First-principles data

HfSSe, sheet | DFT (PBEsol) | a-axis length: 3.655 angstrom | average nearest-neighbour interatomic distance: 2.574 angstrom | distance between the outermost atomic planes: 3.019 angstrom
yttrium disilicate (Fd-3m), pressurized to 6 GPa | HSE06@PBE | calculated minimum direct energy gap: 7.161 eV